## Sr2EuTaO6 in R-3
r²SCAN shifted to the HSE06 gap results
optical absorption edge at 1 μm⁻¹ (direct transitions only): 3.85 eV
calculated onset–gap separation (E_onset − E_gap): 0.00 eV
optical absorption edge at 10 μm⁻¹ (direct transitions only): 3.86 eV
direct contribution to the absorption coefficient at 589 nm: 0.00 per μm
photovoltaic efficiency limit of a 0.5 μm film from direct optical transitions: 0.2 %

## Rb2NaNbS4 in P-1
r²SCAN+rVV10 shifted to the HSE06 gap results
optical absorption edge at 1 μm⁻¹ (direct transitions only): 3.38 eV
calculated onset–gap separation (E_onset − E_gap): 0.27 eV
optical absorption edge at 10 μm⁻¹ (direct transitions only): 3.52 eV
direct contribution to the absorption coefficient at 589 nm: 0.00 per μm
photovoltaic efficiency limit of a 0.5 μm film from direct optical transitions: 1.7 %

## K3La2YSe6 in C2/m
r²SCAN+rVV10 shifted to the HSE06 gap results
optical absorption edge at 1 μm⁻¹ (direct transitions only): 3.38 eV
calculated onset–gap separation (E_onset − E_gap): 0.46 eV
optical absorption edge at 10 μm⁻¹ (direct transitions only): 3.52 eV
direct contribution to the absorption coefficient at 589 nm: 0.00 per μm
photovoltaic efficiency limit of a 0.5 μm film from direct optical transitions: 1.6 %

## KCu2H3P2O8F2 in C2/m
r²SCAN shifted to the HSE06 gap results
optical absorption edge at 1 μm⁻¹ (direct transitions only): 4.29 eV
calculated onset–gap separation (E_onset − E_gap): 0.06 eV
optical absorption edge at 10 μm⁻¹ (direct transitions only): 4.34 eV
direct contribution to the absorption coefficient at 589 nm: 0.00 per μm
photovoltaic efficiency limit of a 0.5 μm film from direct optical transitions: 0.0 %

## LiCdSbF6 in P312
r²SCAN shifted to the HSE06 gap results
optical absorption edge at 1 μm⁻¹ (direct transitions only): 4.89 eV
calculated onset–gap separation (E_onset − E_gap): 0.36 eV
optical absorption edge at 10 μm⁻¹ (direct transitions only): 5.02 eV
direct contribution to the absorption coefficient at 589 nm: 0.00 per μm
photovoltaic efficiency limit of a 0.5 μm film from direct optical transitions: 0.0 %

## Na3Sc(BO3)2 in P21/c
r²SCAN shifted to the HSE06 gap results
optical absorption edge at 1 μm⁻¹ (direct transitions only): 6.20 eV
calculated onset–gap separation (E_onset − E_gap): 0.64 eV
optical absorption edge at 10 μm⁻¹ (direct transitions only): 6.51 eV
direct contribution to the absorption coefficient at 589 nm: 0.00 per μm
photovoltaic efficiency limit of a 0.5 μm film from direct optical transitions: 0.0 %

## Sr2PbS3 in Immm
r²SCAN+rVV10 shifted to the HSE06 gap results
optical absorption edge at 1 μm⁻¹ (direct transitions only): 2.94 eV
calculated onset–gap separation (E_onset − E_gap): 0.08 eV
optical absorption edge at 10 μm⁻¹ (direct transitions only): 3.00 eV
direct contribution to the absorption coefficient at 589 nm: 0.00 per μm
photovoltaic efficiency limit of a 0.5 μm film from direct optical transitions: 5.1 %

## BiBrCl2 in Cm
r²SCAN shifted to the HSE06 gap with spin–orbit coupling results
optical absorption edge at 1 μm⁻¹ (direct transitions only): 2.98 eV
calculated onset–gap separation (E_onset − E_gap): 0.10 eV
optical absorption edge at 10 μm⁻¹ (direct transitions only): 3.25 eV
direct contribution to the absorption coefficient at 589 nm: 0.00 per μm
photovoltaic efficiency limit of a 0.5 μm film from direct optical transitions: 4.6 %

## Rb2Li2ZrO4 in C2/m
r²SCAN shifted to the HSE06 gap results
optical absorption edge at 1 μm⁻¹ (direct transitions only): 5.47 eV
calculated onset–gap separation (E_onset − E_gap): 0.37 eV
optical absorption edge at 10 μm⁻¹ (direct transitions only): 6.20 eV
direct contribution to the absorption coefficient at 589 nm: 0.00 per μm
photovoltaic efficiency limit of a 0.5 μm film from direct optical transitions: 0.0 %

## Ba3SrCl4F4 in P4mm
r²SCAN shifted to the HSE06 gap results
optical absorption edge at 1 μm⁻¹ (direct transitions only): 7.56 eV
calculated onset–gap separation (E_onset − E_gap): 0.80 eV
optical absorption edge at 10 μm⁻¹ (direct transitions only): 8.02 eV
direct contribution to the absorption coefficient at 589 nm: 0.00 per μm
photovoltaic efficiency limit of a 0.5 μm film from direct optical transitions: 0.0 %

## C20H20N4O18Tb2 in P-1
r²SCAN+rVV10 shifted to the HSE06 gap results
remark: 4f levels left out
optical absorption edge at 1 μm⁻¹ (direct transitions only): 4.12 eV
calculated onset–gap separation (E_onset − E_gap): 0.02 eV
optical absorption edge at 10 μm⁻¹ (direct transitions only): 4.74 eV
direct contribution to the absorption coefficient at 589 nm: 0.00 per μm
photovoltaic efficiency limit of a 0.5 μm film from direct optical transitions: 0.0 %

## CsRbI2 in P4/mmm
r²SCAN+rVV10 shifted to the HSE06 gap results
optical absorption edge at 1 μm⁻¹ (direct transitions only): 4.95 eV
calculated onset–gap separation (E_onset − E_gap): 0.20 eV
optical absorption edge at 10 μm⁻¹ (direct transitions only): 5.27 eV
direct contribution to the absorption coefficient at 589 nm: 0.00 per μm
photovoltaic efficiency limit of a 0.5 μm film from direct optical transitions: 0.0 %